PtS in P42/mmc, interstitial Li; r²SCAN with HSE06 band edges; (0/+1) donor level above the valence band 1.63 eV; (0/+1) donor level below the conduction band 0.02 eV
SrBiO3 in C2/c, no. 15, point defect V_O, site 8f at 0.18 0.03 0.37; DD-RSH-CAM (remark: further charges may be stable); (0/+2) transition level above the valence band 0.61 eV; (0/+2) transition level below the conduction band 1.13 eV; (-2/0) transition level above the valence band 1.28 eV; (-2/0) transition level below the conduction band 0.46 eV